Calculated properties

Crystal, Case, Method, Remark, Result
"methylated amorphous SiO2 (a model of SiOCH), with 2.8 Si-CH3 and 1.4 OH per nm²", "reaction [C4H12NSi]* + Ru(cymene)(chd) → [C4H12NSi]Ru(cymene)* + chd (Ru(cymene)(chd) = (1,3-cyclohexadiene)(p-cymene)ruthenium) at a full inhibitor layer of bis(dimethylamino)dimethylsilane (bound by SiMe2(NMe2)2 + H* → SiC4H12N* + C2H7N; 0.7 per nm²), 1.45 nm² cell", r2SCAN+rVV10, not checked against measurements; one patch of a glass that a learned potential made; the slab may have a lower form, "ΔE, separated reactants → separated products 2.22 eV"
splitting of chemisorbed CH3C(CH2)CH2 into adsorbed CH3C(CH)CH2 and a hydrogen adatom on Al-terminated RuAl(100), -, r2SCAN+rVV10//rev-vdW-DF2, not checked against measurements, ΔE_rxn (species adsorbed separately) 0.96 eV
Ti(NH3)I3* dissociation into TiI3* and NH3* on the N/Ti-terminated TiN(100) surface, -, rev-vdW-DF2, this method puts whole depositions too far uphill, ΔE_rxn (species adsorbed separately) 0.25 eV
the reaction Ta(NH2)Cl4* → Ta(HCl)(NH)Cl3* on N-terminated ε-TaN(10-11), -, RPBE//rev-vdW-DF2, this method puts whole depositions too far uphill; a bond is so stretched that an adsorbate may be little more than its pieces, ΔE_rxn (species adsorbed separately) 1.05 eV
reaction MoH2Cp2* + H* → MoH2(Cp)* + CpH* on Si-terminated Mo3Si(110), -, RPBE//rev-vdW-DF2, this method puts whole depositions too far uphill, ΔE_rxn (species adsorbed separately) -1.51 eV
SiH2I2* → SiH2I* + I* on Si-terminated TiSi(210) (b < c < a), -, r2SCAN+rVV10//rev-vdW-DF2, not checked against measurements, ΔE_rxn (species adsorbed separately) -0.32 eV
reaction Ni(acac)* → Ni(CH3C(O)CHC(CH2)O)* + H* on Ni(111), acac: acetylacetonate, rev-vdW-DF2, this method puts whole depositions too far uphill, ΔE_rxn (species adsorbed separately) -0.26 eV
HCO(ads) → CH(ads) + O(ads) on Mo(110) at an O precoverage of 10.7 nm⁻², 1.12 nm² cell, rev-vdW-DF2, not checked against measurements; the layer has a lower arrangement that the search missed, ΔE_rxn (species adsorbed separately) -1.40 eV